Calculated properties

Formula & Space group & System & Method & Remark & Result \\
\hline
Sr2CaNbO6 & C2/m & - & vdW-DF3-opt1 & - & average DOS within approximately ±0.2 eV of the Fermi level 1.133 states/eV per atom \\
Ga$_6$PtCa & P4/mmm, #123 & (001) plane strained biaxially by +1%, remaining dimensions unchanged & OFR2 & - & average DOS within approximately ±0.2 eV of the Fermi level 0.281 states/eV per atom \\
Sr4GaSi3 & Pmm2 & +1% uniaxial strain along [001], other dimensions held & r2SCAN & - & average DOS within approximately ±0.2 eV of the Fermi level 0.272 states/eV per atom; E$_{strained}$ − E$_{unstrained}$ 0.541 meV/atom; uniaxial normal stress (compression negative) 0.693 GPa \\
In$_5$CdLa & P4/mmm, #123 & - & rev-vdW-DF2 & doubtful & average DOS within approximately ±0.2 eV of the Fermi level 0.387 states/eV per atom \\